Cs2CrOF3 in P21/m; r²SCAN+rVV10; magnetic moment per atom: 0.00 Bohr magnetons per atom
Nd₃Ni₂B₂N₃ in I4/mmm, No. 139; GGA-PBE (remark: 4f moments left out); magnetic moment per atom: 0.00 Bohr magnetons per atom
Sr₂PtGeO₆ in Fm-3m, No. 225; r²SCAN; magnetic moment per atom: 0.00 Bohr magnetons per atom
MgAl₂Si₂C₄ in P-3m1, No. 164; r²SCAN; magnetic moment per atom: 0.00 Bohr magnetons per atom